Computed values

LAK on r2SCAN geometries predicts that an H atom (neighbours Ga at 1.60 Å (which has 3 O), In at 2.26 Å (4 O); nearest O at 2.54 and 2.56 Å; H at 1.98 Å) at an O vacancy holding two H (charge +2; as one H on metal and a hydroxyl; the missing O was bonded to 2 In and 1 Ga; nearest metals Ga at 1.8 Å, In at 2.2 Å, In at 2.4 Å, Ga at 3.4 Å and Zn at 3.5 Å) in amorphous mixed oxide of indium, gallium and zinc in the atomic proportions 3:1:2 (remark: such values missed their lab check, which had only other elements; a learned potential made the glass) has a ²H quadrupole coupling constant C_Q of 0.072 MHz and an EFG asymmetry parameter η of 0.19.

HSE06 on r2SCAN geometries predicts that an H atom (of a hydroxyl; nearest O at 1.002 and 1.51 Å; its O has In at 2.13 Å (which has 6 O), Zn at 2.29 Å (5 O), In at 2.35 Å (6 O)) at interstitial H (charge -1; as a hydroxyl; nearest metals Ga at 2.4 Å, Zn at 2.6 Å, Ga at 2.6 Å, In at 2.7 Å and In at 2.9 Å) in amorphous InGaZnO₄ quenched at 3 K/ps (remark: such values missed their lab check, which had only other elements; a learned potential made the glass; metals trap two of the electrons, and in HSE06 such forms are almost never as stable as charge +1; includes a lasting rearrangement of the glass) has a ²H quadrupole coupling constant C_Q of 0.180 MHz and an EFG asymmetry parameter η of 0.04.

LAK on r2SCAN geometries predicts that an H atom (neighbours Ga at 1.55 Å (which has 3 O); nearest O at 2.64 and 2.69 Å; H at 2.20 Å) at an O vacancy holding two H (charge 0; as two H on metals; the missing O was bonded to 3 Ga; nearest metals Ga at 1.9 Å, Ga at 2.0 Å, Ga at 2.4 Å, Ga at 3.3 Å and Ga at 3.4 Å) in amorphous gallium zinc oxide with an atomic Ga:Zn ratio of 2:1 (remark: such values missed their lab check, which had only other elements; a learned potential made the glass) has a ²H quadrupole coupling constant C_Q of 0.081 MHz and an EFG asymmetry parameter η of 0.10.

HSE06 on r2SCAN geometries predicts that an H atom (of a hydroxyl; nearest O at 0.966 and 2.33 Å; its O has Ga at 1.85 Å (which has 4 O), Zn at 2.01 Å (5 O)) at interstitial H (charge +1; as a hydroxyl; nearest metals Ga at 2.5 Å, Zn at 2.6 Å, Ga at 2.8 Å, Ga at 3.4 Å and Zn at 3.5 Å) in amorphous gallium zinc oxide with an atomic Ga:Zn ratio of 5:1 (remark: such values missed their lab check, which had only other elements; a learned potential made the glass; includes a lasting rearrangement of the glass) has a ²H quadrupole coupling constant C_Q of 0.295 MHz and an EFG asymmetry parameter η of 0.07.

HSE06 on r2SCAN geometries predicts that an H atom (of a hydroxyl; nearest O at 0.978 and 2.18 Å; its O has Zn at 2.06 Å (which has 4 O), In at 2.23 Å (5 O), In at 2.42 Å (6 O)) at interstitial H (charge +1; as a hydroxyl; nearest metals Zn at 2.5 Å, In at 2.7 Å, In at 2.8 Å, In at 3.2 Å and In at 3.2 Å) in amorphous In-Ga-Zn oxide (In:Ga:Zn = 2:1:1) (remark: such values missed their lab check, which had only other elements; a learned potential made the glass) has a ²H quadrupole coupling constant C_Q of 0.260 MHz and an EFG asymmetry parameter η of 0.04.

HSE06 on r2SCAN geometries predicts that an H atom (neighbours Ga at 1.67 Å (which has 3 O), In at 1.87 Å (4 O); nearest O at 2.72 and 2.73 Å) at an O vacancy holding two H (charge +2; as one H on metal and a hydroxyl; the missing O was bonded to 2 In and 1 Ga; nearest metals Ga at 1.7 Å, In at 2.1 Å, Zn at 3.2 Å, In at 3.3 Å and Zn at 3.4 Å) in amorphous mixed oxide of indium, gallium and zinc in the atomic proportions 5:1:6 (remark: such values missed their lab check, which had only other elements; a learned potential made the glass) has a ²H quadrupole coupling constant C_Q of 0.072 MHz and an EFG asymmetry parameter η of 0.34.

HSE06 on r2SCAN geometries predicts that an H atom (neighbours In at 1.80 Å (which has 5 O), In at 2.17 Å (5 O); nearest O at 2.46 and 2.72 Å) at interstitial H (charge -1; as H on metal; nearest metals In at 1.8 Å, In at 2.2 Å, Ga at 2.9 Å, In at 3.0 Å and Zn at 3.7 Å) in amorphous In-Ga-Zn oxide (In:Ga:Zn = 3:1:1) (remark: such values missed their lab check, which had only other elements; a learned potential made the glass; usually not the lowest form at this charge; includes a lasting rearrangement of the glass) has a ²H quadrupole coupling constant C_Q of 0.044 MHz and an EFG asymmetry parameter η of 0.37.

LAK on r2SCAN geometries gives an H atom (neighbours Ga at 1.57 Å (which has 3 O), Zn at 1.75 Å (4 O); nearest O at 2.31 and 2.47 Å) at an O vacancy holding one H (charge -1; as H on metal; the missing O was bonded to 1 Ga and 3 Zn; nearest metals Zn at 1.4 Å, Zn at 1.4 Å, Zn at 1.6 Å, Zn at 3.4 Å and Zn at 3.4 Å) in amorphous mixed oxide of indium, gallium and zinc in the atomic proportions 1:3:6 (remark: such values missed their lab check, which had only other elements; a learned potential made the glass; metals trap two of the electrons, and in HSE06 such forms are almost never as stable as charge +1) a ²H quadrupole coupling constant C_Q of 0.099 MHz and an EFG asymmetry parameter η of 0.15.

HSE06 on r2SCAN geometries gives an H atom (of a hydroxyl; nearest O at 0.968 and 2.77 Å; its O has In at 2.21 Å (which has 5 O), In at 2.25 Å (6 O)) at interstitial H (charge -1; as a hydroxyl; nearest metals In at 2.6 Å, In at 2.6 Å, Zn at 2.7 Å, Zn at 2.8 Å and Zn at 3.0 Å) in amorphous In-Ga-Zn oxide (In:Ga:Zn = 2:1:2) (remark: such values missed their lab check, which had only other elements; a learned potential made the glass; it may ionize in a larger cell; metals trap two of the electrons, and in HSE06 such forms are almost never as stable as charge +1; includes a lasting rearrangement of the glass) a ²H quadrupole coupling constant C_Q of 0.305 MHz and an EFG asymmetry parameter η of 0.01.

DFT (r2SCAN) predicts that an H atom (of a hydroxyl; nearest O at 0.976 and 2.01 Å; its O has In at 2.27 Å (which has 5 O), In at 2.39 Å (6 O), In at 2.43 Å (6 O)) at interstitial H (charge +1; as a hydroxyl; nearest metals In at 2.4 Å, In at 2.5 Å, In at 2.6 Å, In at 2.8 Å and In at 3.3 Å) in amorphous indium zinc oxide with an atomic In:Zn ratio of 5:1 (remark: such values missed their lab check, which had only other elements; a learned potential made the glass) has a ²H quadrupole coupling constant C_Q of 0.264 MHz and an EFG asymmetry parameter η of 0.06.

LAK on r2SCAN geometries gives an H atom (neighbours Zn at 1.66 Å (which has 3 O), Zn at 1.83 Å (4 O); nearest O at 2.44 and 2.64 Å) at interstitial H (charge -1; as H on metal; nearest metals Zn at 1.7 Å, Zn at 1.8 Å, Zn at 2.4 Å, Zn at 2.6 Å and Zn at 2.6 Å) in amorphous mixed oxide of indium, gallium and zinc in the atomic proportions 1:1:4 (remark: such values missed their lab check, which had only other elements; a learned potential made the glass; usually not the lowest form at this charge; the sign means little, as η is near 1) a ²H quadrupole coupling constant C_Q of 0.034 MHz and an EFG asymmetry parameter η of 0.91.

DFT (r2SCAN) gives an H atom (neighbours In at 1.93 Å (which has 5 O), In at 2.16 Å (4 O); nearest O at 2.61 and 2.76 Å) at an O vacancy holding two H (charge +2; as one H on metal and a hydroxyl; the missing O was bonded to 4 In; nearest metals In at 2.1 Å, In at 2.3 Å, In at 2.6 Å, In at 2.6 Å and In at 3.3 Å) in amorphous In-Ga-Zn oxide (In:Ga:Zn = 4:2:3) (remark: such values missed their lab check, which had only other elements; a learned potential made the glass) a ²H quadrupole coupling constant C_Q of 0.026 MHz and an EFG asymmetry parameter η of 0.43.

DFT (r2SCAN) gives an H atom (of a hydroxyl; nearest O at 0.984 and 1.89 Å; its O has Zn at 1.97 Å (which has 4 O), In at 2.11 Å (6 O)) at interstitial H (charge +1; as a hydroxyl; nearest metals Zn at 2.5 Å, In at 2.7 Å, Zn at 2.8 Å, Ga at 3.0 Å and Zn at 3.0 Å) in amorphous mixed oxide of indium, gallium and zinc in the atomic proportions 1:3:2 (remark: such values missed their lab check, which had only other elements; a learned potential made the glass) a ²H quadrupole coupling constant C_Q of 0.237 MHz and an EFG asymmetry parameter η of 0.07.

DFT (r2SCAN) predicts that an H atom (of a hydroxyl; nearest O at 0.992 and 1.80 Å; its O has In at 2.19 Å (which has 6 O), In at 2.29 Å (6 O), In at 2.33 Å (6 O)) at interstitial H (charge +1; as a hydroxyl; nearest metals In at 2.7 Å, In at 2.8 Å, In at 2.8 Å, In at 3.0 Å and In at 3.0 Å) in amorphous indium gallium oxide with an atomic In:Ga ratio of 3:1 (remark: such values missed their lab check, which had only other elements; a learned potential made the glass; includes a lasting rearrangement of the glass) has a ²H quadrupole coupling constant C_Q of 0.213 MHz and an EFG asymmetry parameter η of 0.01.